Simulation summary

* orthorhombic PrBS₃ (No. 33): r²SCAN shifted to the HSE06 gap n(0) 2.45, clamped-ion dielectric permittivity ε(∞) 5.99, n(589 nm) 2.58, long-wavelength birefringence 0.110, 589 nm birefringence 0.129, Abbe's number 14
* monoclinic C₆H₁₅CdN₉O₃ (No. 9): r²SCAN+rVV10 shifted to the HSE06 gap n(0) 1.65, clamped-ion dielectric permittivity ε(∞) 2.74, n(589 nm) 1.67, long-wavelength birefringence 0.137, 589 nm birefringence 0.145, Abbe's number 52